Simulation summary

r2SCAN meta-GGA predicts that the (110) surface plane of nickel copper oxide (NiCuO₄) (space group Imma) (4.0 Å film) has a largest atomic spin magnetic moment of 0.371 μ_B.

r2SCAN meta-GGA gives MnCoNi₆ intermetallic (space group P4/mmm) a near-Fermi-level density of states (DOS, window half-width ≈ 0.4 eV) of 0.838 states/eV per atom, a spin polarization near the Fermi level of -64.20 % and a largest atomic spin magnetic moment of 3.628 μ_B.

DFT (PBE) gives the (110) surface plane of ruthenium iron cobalt silicide (RuFeCoSi) (space group F4̄3m) (8.0 Å film) a near-Fermi-level density of states (DOS, window half-width ≈ 0.2 eV) of 0.654 states/eV per atom, a spin polarization near the Fermi level of -4.75 % and a largest atomic spin magnetic moment of 2.830 μ_B.

MACE-MPA-0 (machine-learned potential) gives the (001) surface plane of CoPtAl₂ intermetallic (space group P2₁) (14.2 Å film) a surface formation energy of 2.09 J m-2.

DFT (PBEsol) gives the (112̄0) surface plane of HfSiC₂ (space group P6₃mc) (8.4 Å film) an ionization potential (IP) of 3.68 eV.

DFT (PBE) gives Ge substituting for Sb in LiSbSe2 (space group P21/m) (12.5% Ge) a calculated energy gap between occupied and unoccupied states of 0.000 eV.

DFT (PBE) predicts that gallium scandium aluminum selenide (Ga₂ScAlSe₆) (space group R3) has a calculated band-gap energy of 0.66 eV.

As measured, Y2O3 (cubic, Ia-3) has a mean surface energy of 1.66 J/m² (surface enthalpy). DFT (PBE) predicts that the (010) surface plane of yttrium oxide (Y₂O₃) (space group Pbcn) (11.6 Å film) has a surface formation energy of 1.38 J m-2.

DFT (PBE) predicts that the (101̄0) surface plane of AuAg intermetallic (space group R3̄m) (4.2 Å film) has an average distance from each atom to its closest neighbor of 2.837 angstrom, a slab thickness d between the centres of the outermost atoms of 2.521 angstrom and a shortest interatomic distance of 2.828 angstrom.

MACE-MPA-0 (machine-learned potential) gives a neutral Pd-on-As antisite in PdAs2 (space group Pa-3) (24-atom cell, Pd-rich) a ΔE_f of 0.75 eV.

DFT (PBEsol) predicts that a neutral Hf-on-Zr antisite in HfZr3N4 (space group Pm-3m) (32-atom cell) has an avg. 1NN radial relaxation around the defect (+ outward, − inward) of -0.037 angstrom and a largest displacement magnitude among host-lattice atoms of 0.038 angstrom.

DFT (PBEsol) predicts that the neutral Ti vacancy in C54 TiSi₂ (36-atom cell, Ti-rich) has a ΔE_f of 4.09 eV.

DFT (PBE) predicts that the neutral Mn vacancy in titanium manganese boride (TiMn₂B₆) (space group R3̄m) (36-atom cell, from the pure elements) has a ΔE_f of 1.26 eV.

HSE06@PBE predicts that neutral antisite Cd on the Zn sublattice in ordered Cd₀.₇₅Zn₀.₂₅S (space group P1) (32-atom cell) has a calculated widest gap in the density of states around E_F of 2.319 eV and a calculated energy gap between occupied and unoccupied states of 2.319 eV.

r2SCAN meta-GGA predicts that SnGeSi₂O₈ (space group C2) has a cell volume per atom of 15.1 Å³/atom.

PBE+D3(BJ) gives the neutral Se vacancy (next to 1 Hf and 2 Sn) in HfSnSe₂Te₂ (space group Pm) (24-atom cell) a near-Fermi-level density of states (DOS, window half-width ≈ 0.4 eV) of 0.311 states/eV per atom.

HSE06@PBE predicts that the (110) surface plane of lithium silver chloride (LiAgCl₂) (space group P4/mmm) (5.3 Å film) has a calculated minimum direct band gap of 4.357 eV.

DFT (PBE) predicts that Al replacing Si (site 1 of 2) in ordered Sn₀.₁Si₀.₄Ge₀.₅ (space group I4̄m2) (1 in 12) has a substitution energy of 0.08 eV.

rev-vdW-DF2 predicts that Ta₃Ge₄Si₂ (space group C222) has an enthalpy of formation of -0.24 eV/atom.

DFT-LDA gives the (112̄0) surface plane of CoPd intermetallic (space group R3̄m) (8.0 Å film) a vacuum work function of 4.76 eV.

PET-OMat-S (machine-learned potential) predicts that HfTiSSe₃ (space group C2/m) (remark: doubtful: it includes the strain energy of another functional's geometry) has an enthalpy of formation of -1.27 eV/atom.

DFT (PBE) predicts that Cl replacing S (site 2 of 3) in a sheet of ordered GeS₁.₅Se₀.₅ (1 in 18) (remark: doubtful) has a vacuum work function of 5.83 eV.

BLYP gives the (101) surface plane of Zr₂Fe intermetallic (space group I4/mcm) (4.2 Å film) a vacuum work function of 2.65 eV.

revTPSS predicts that the neutral H interstitial in delafossite CuScO₂ (space group R3̄m) (28-atom cell, from the pure elements) (remark: doubtful: it includes the strain energy of another functional's geometry) has a ΔE_f of 0.90 eV.